Computed values

Task: estimate the ωB97M-V//ωB97X-D3(BJ) result for gaseous CF2ClCF2Cl (name: 1,2-dichlorotetrafluoroethane) (remark: not checked against measurements).
Answer: adiabatic electron affinity (anion strongly elongated) 0.72 eV and E(neutral) − E(anion) at the optimised anion geometry (strongly stretched) 3.10 eV

Task: estimate the PBE0-D3(BJ)//ωB97X-D3(BJ) result for gaseous TeOF4 (name: tetrafluorooxotellurium) (remark: this method's mean absolute error is over its lab check's limit).
Answer: EA_adiab 3.83 eV

Q: What does ωB97M-V//ωB97X-D3(BJ) give for gaseous AlMeBr2 (name: dibromo(methyl)aluminium) (remark: not checked against measurements)?
A: The EA_adiab is 0.87 eV and the E(neutral) − E(anion) at the anion's equilibrium geometry is 1.96 eV.

Task: estimate the B2GP-PLYP-D3(BJ)//ωB97X-D3(BJ) result for gaseous Si(nPr)F2 (name: difluoro(propyl)silicon).
Answer: EA_adiab 1.56 eV

Task: estimate the ωB97M-V//ωB97X-D3(BJ) result for gaseous C6H7N2 (SMILES [NH]c1ccc(N)cc1) (remark: not checked against measurements).
Answer: EA_adiab 1.16 eV

Q: What does r2SCAN-D4//ωB97X-D3(BJ) give for gaseous NiS (name: nickel monosulfide) (remark: not checked against measurements; a ground state's spin is unsure; an electronic state is unsure)?
A: The EA_adiab is 1.60 eV.

Q: What does ωB97M-V//ωB97X-D3(BJ) give for gaseous CH3C(O)OC(CH3)2 (remark: not checked against measurements)?
A: The EA_adiab is 0.54 eV.

Task: estimate the ωB97M-V//ωB97X-D3(BJ) result for gaseous CF3C(O)OCO (remark: not checked against measurements).
Answer: EA_ad (anion is a loosely bound fragment complex) 4.23 eV

Q: What does ωB97M-V//ωB97X-D3(BJ) give for gaseous ZrCl3(NHMe2) (name: trichloro(dimethylamine)zirconium) (remark: not checked against measurements; a ground state's spin is unsure; spin-contaminated)?
A: The EA_adiab is 0.79 eV.

Task: estimate the CCSD(T)//ωB97X-D3(BJ) result for gaseous AlMe(PH3) (name: methyl(phosphine)aluminium) (remark: not checked against measurements; more diffuse functions might bind the anion more; the ion is at best metastable).
Answer: EA_adiab 0.06 eV and E(neutral) − E(anion) at the anion's equilibrium geometry 0.29 eV

Task: estimate the B2GP-PLYP-D3(BJ)//ωB97X-D3(BJ) result for gaseous GaMe3(NH3) (name: amminetrimethylgallium) (remark: not checked against measurements; the ion is at best metastable; a dipole-bound anion wouldn't show in this basis).
Answer: EA_ad (anion is a loosely bound fragment complex) -0.70 eV

Q: What does ωB97M-V//ωB97X-D3(BJ) give for gaseous Mn(NH2) (name: amidomanganese) (remark: not checked against measurements; a ground state's spin is unsure)?
A: The EA_adiab is 1.00 eV.